Ag4WO5 (I4) by HSE06 -> volume 15.9 Å³ per atom